In experiments on unstrained MgTiO3 (geikielite, R-3), the band gap is 3.7 eV. According to PBE, magnesium titanate (MgTiO3) [C2/m] (biaxial ε∥ = +3%, (001) plane) has a calculated band gap of 2.84 eV.
According to r2SCAN, Ti3NbO8 [C2/m] (ε_biax = +2.4% in the (100) plane, all other strains zero) has a calculated band gap of 0.00 eV.